RbTmO2 (10-14) (R-3m) deposited on Cu2GeS3 (010) (Cc) / r2SCAN+rVV10 with HSE06 band edges (remark: 4f levels left out) / barrier height for holes going from RbTmO2 to Cu2GeS3 -1.35 eV / barrier height for electrons going from Cu2GeS3 to RbTmO2 2.53 eV
AlPO4 (0001) (P3121) deposited on Sc2O2S (0001) (P63/mmc) / r2SCAN+rVV10 with HSE06 band edges / barrier height for holes going from AlPO4 to Sc2O2S -2.82 eV / barrier height for electrons going from Sc2O2S to AlPO4 1.78 eV
InP (110) (F-43m) deposited on CuI (110) (F-43m) / hybrid DFT (HSE06) (remark: not checked against measurements) / barrier height for holes going from InP to CuI -0.33 eV / barrier height for electrons going from CuI to InP -1.49 eV
CuAlO2 (01-12) (R-3m) deposited on VFeSb (100) (F-43m) / r2SCAN+rVV10 with HSE06 band edges / barrier height for holes going from CuAlO2 to VFeSb -1.51 eV / barrier height for electrons going from VFeSb to CuAlO2 0.54 eV
InGaAs2 (112) (P-4m2) [zincblende (110)] deposited on Pb2O3 (10-1) (P21/c) / r2SCAN+rVV10 with HSE06 band edges / barrier height for holes going from InGaAs2 to Pb2O3 1.53 eV / barrier height for electrons going from Pb2O3 to InGaAs2 0.10 eV
GeSb2Te4 (0001) (R-3m) deposited on MgO2H2 (0001) (P-3m1) / r2SCAN+rVV10 with HSE06 band edges / barrier height for holes going from GeSb2Te4 to MgO2H2 1.26 eV
AlInAs2 (112) (P-4m2) [zincblende (110)] deposited on InGaAs2 (100) (P-4m2) [zincblende (110)], fit 4 / r2SCAN+rVV10 with dielectric-dependent hybrid r2SCAN band edges (remark: not checked against measurements) / barrier height for holes going from AlInAs2 to InGaAs2 -0.33 eV / barrier height for electrons going from InGaAs2 to AlInAs2 0.67 eV
AgAlS2 (101) (I-42d) deposited on Ge (110) (Fd-3m) / r2SCAN+rVV10 with HSE06 band edges / barrier height for holes going from AgAlS2 to Ge -1.62 eV / barrier height for electrons going from Ge to AgAlS2 0.90 eV